{"compound": "GdNiAs", "space_group": "P63/mmc", "method": "DFT (r2SCAN)", "net moment [μB per atom]": 2.40}
{"compound": "ordered Mg0.5Cd0.25Zn0.25Te", "space_group": "P-4m2", "system": "(110) plane strained biaxially by +3%", "method": "LDA+U", "remark": "without LO-TO splitting", "top optical phonon [cm⁻¹]": 291}